DFT results

Compound, Symmetry, Case, Functional, Remark, Result
SrTiO3 perovskite with 2 Na on Sr sites and 1 oxygen vacancy per 8 f.u., -, "0 K clamped monodomain response, lowest-energy atomic arrangement found, zero-stress geometry in P1, axes apc ≤ bpc ≤ cpc", DFT (PBEsol), "the same calculation in r2SCAN+rVV10 missed its lab check; a very soft mode makes the permittivity uncertain along one axis; the cell is polar, so this may be a frozen ferroelectric's response; its symmetry isn't settled; omits the quantum motion that keeps real SrTiO3 non-polar", average static permittivity ⟨εs⟩ 256; total (electronic + ionic) dielectric constant along a 530; total (electronic + ionic) dielectric constant along b 131; static permittivity εc 107
elementary step SiH3Cl* → SiH2Cl* + H* on the Ni/Si-terminated NiSi(111) surface precovered by 1.3 iPr-amd nm⁻², -, "1.54 nm² cell, iPr-amd: N,N'-diisopropylacetamidinate", optB88-vdW//rev-vdW-DF2, "the same calculation in rev-vdW-DF2 missed its lab check on clean surfaces' barriers; an adsorbed state may be short-lived; getting through the layer probably has a higher barrier; no saddle, as the path falls straight to the products", "maximum energy along the proposed reaction path, relative to the adsorbed reactant 0.31 eV"
a 5-atom Bi cluster on Rh(111), -, lowest flat-lying form, DFT (PBEsol), -, closest Bi···Bi contact within the cluster 3.32 angstrom; d_min to surface Rh 2.61 angstrom; net Bader charge of the cluster 1.79 e; Hirshfeld-partitioned net spin moment on the supported cluster 0.0 Bohr magnetons; cluster adhesion energy referenced to the unrelaxed gas-phase cluster in its supported shape (positive means bound) 16.74 eV
diamond-cubic Ge, Fd-3m, "interstitial Zn, at the measured lattice, charge +1, spin 1/2, about Td symmetry, nucleus: Ge with 4 Ge at 2.44 to 2.45 Å, 8.5 Å from the atom with the most spin, mean of 12 alike", HSE06 hybrid DFT, probably depends on the cell's size; the isotropic part lacks core polarization, ⁷³Ge isotropic HF parameter a -1.73 MHz; anisotropic ⁷³Ge hyperfine coupling constant b (A∥ = a + 2b) -0.09 MHz
amorphous indium gallium zinc oxide with an atomic ratio of In:Ga:Zn = 3:2:1, -, "In atom (bonded to 5 O at 2.05 to 2.22 Å), defect-free quenched configuration #4", r2SCAN meta-GGA, "such values missed their lab check, which had only other elements; a learned potential made the glass", ¹¹⁵In NMR quadrupolar coupling parameter C_Q 236 MHz; asymmetry parameter of the nuclear quadrupole interaction 0.17
interstitial H in amorphous In-Ga-Sn oxide (In:Ga:Sn = 1:1:1), -, "charge -1, as a hydroxyl whose O is bonded to Sn at 2.06 Å, In at 2.33 Å, with the next O 1.93 Å from H", r2SCAN meta-GGA, a learned potential made the glass; this method's wavenumbers just missed their lab check, harmonic ν(O-H) 3647 1/cm; O–H bond length 0.970 angstrom; net atomic charge of H from Bader analysis 0.60 e
alpha-alumina, -, "vacant oxygen site adjacent to yttrium substituting for aluminum, total magnetization (μB): 1 for q = -1, 0 for q = -2", r2SCAN meta-GGA, the spin is unsure; this method missed its lab check, transition level ε(-1/-2) measured from the VBM 7.13 eV; transition level ε(-1/-2) measured down from the CBM 0.02 eV
amorphous oxide of In and Ga in the atomic ratio 1:5, -, "O atom (neighbours Ga at 1.85 Å (which has 5 O), Ga at 1.87 Å (4 O), In at 2.16 Å (5 O)), defect-free, melt-quenched sample 6, broadened by 1 eV, energy scale aligned to the experimental peak of ZnO", LAK with a full core hole on r²SCAN geometries, not checked against measurements; a learned potential made the glass, "cross section at the 1st of 4 maxima in the O K-edge NEXAFS spectrum 1.32 Mb; peak absorption cross section at the oxygen K edge (2nd peak out of 4) 1.14 Mb; O K-edge absorption cross section at the 3rd of 4 peaks 0.48 Mb; σ_peak (O K-edge, peak 4 of 4) 0.41 Mb"
atomic nickel adsorbed on suspended monolayer 2H-WS2 subjected to 4% equibiaxial tension, -, -, r²SCAN+rVV10 with spin–orbit coupling, such values missed their lab check, transition level ε(+1/0) measured from the VBM -0.23 eV; transition level ε(+1/0) measured down from the CBM 1.22 eV; (+1/0) transition level referenced to vacuum -5.91 eV
Si dangling bond (backed by three Si) with added S near the interface of SiO2 on Si0.75Ge0.25(001) strained to Si, -, at a depth of 0.8 Å in the Si0.75Ge0.25 from interface 2, r2SCAN meta-GGA, one site in one model; one charge is only metastable; a lower structure may be missing; the passivant also bonds to other atoms; the defect moves or rebonds away from this site; a nearby site is lower; the same calculation in HSE06 missed its lab check, thermodynamic charge transition level ε(+1/0) referenced to the Si0.75Ge0.25 valence band maximum 0.92 eV
a single Hf adatom at an A step (with a square microfacet) of Ni(111), -, -, transition-state theory on r²SCAN+rVV10 with RPBE's prefactor, this method missed its lab check on barriers, "jump rate per path parallel to the step at its foot, 25 °C 7.3e+08 s⁻¹; jump rate per path parallel to the step at its foot, 100 °C 3.6e+09 s⁻¹; jump rate per path parallel to the step at its foot, 250 °C 2.1e+10 s⁻¹; jump rate per path parallel to the step at its foot, 400 °C 5.8e+10 s⁻¹"
beta-Ga2O3, C2/m, "Be on Ga's site next to Sn on Ga's site, charge +1, spin 1/2, on the Ga site with 4 O at a mean 1.84 Å and the Ga site with 6 O at a mean 2.00 Å, about Cs symmetry, nucleus: O with 1 Be at 1.59 Å and 2 Ga at 1.83 to 1.94 Å, 2.68 Å from the atom with the most spin, mean of 2 alike", HSE06 hybrid DFT, -, p-orbital spin population in the atom's PAW sphere 0.021 electrons
amorphous oxide of Ga and Zn in the atomic ratio 5:1, -, "O atom (bonded to 3 Ga at 1.79 to 1.93 Å), defect-free quenched configuration #6", r2SCAN meta-GGA, such values missed their lab check; a learned potential made the glass, ¹⁷O quadrupole coupling C_Q (eQV_zz/h) 4.61 MHz; asymmetry parameter of the nuclear quadrupole interaction 0.53
a free-standing (0001) film of 4 cation layers cut from hexagonal (P-3m1) La2O3, -, "indexed on a 3.9 × 3.9 × 6.1 Å cell, 2×2 cell, with 1 × (O replaced by 2 F) on each face per 53 Å² cell", r²SCAN+rVV10, not checked against measurements; it may have no barrier to the lower form; only metastable, relative change in interlayer spacing from the bulk value for cation layers 1 and 2 (layer 1 at the face with the higher vacuum level) -0.5 %; relative change in interlayer spacing from the bulk value for cation layers 2 and 3 (layer 1 at the face with the higher vacuum level) 1.8 %; relative change in interlayer spacing from the bulk value for cation layers 3 and 4 (layer 1 at the face with the higher vacuum level) -0.7 %
CdMg3Te4, "P-43m, #215", "silver substituting for cadmium, ordered phase of the alloy", HSE06 hybrid DFT, -, "zero-phonon line for electron capture in charge state 0 2.23 eV; dFC (electron capture, initial charge state 0) 0.24 eV; mean phonon energy of the q → q − 1 electron-capture transition with q = 0 24 meV; lower limit of the Huang-Rhys parameter for electron capture at q = 0 10.1; classical barrier for electron capture by multiphonon emission at a center of charge 0 4.04 eV; free-to-bound emission peak (radiative electron capture, initial q = 0) 1.98 eV"
amorphous InGaZnO4 of low density (4.75 g/cm³), -, "O atom (neighbours In at 2.08 Å (which has 4 O), In at 2.09 Å (5 O), In at 2.13 Å (3 O); 2.43 Å from the defect) at an O vacancy (charge 0; the missing O was bonded to 2 In and 1 Ga; nearest metals In at 1.5 Å, Ga at 1.7 Å, Zn at 2.5 Å, In at 2.7 Å and Ga at 3.0 Å)", r²SCAN with a full core hole, such values missed their lab check; a learned potential made the glass; includes a lasting rearrangement of the glass, O K-edge NEXAFS onset shift referenced to the same atom without the defect 0.03 eV; O K-edge NEXAFS centroid shift referenced to the same atom without the defect -0.27 eV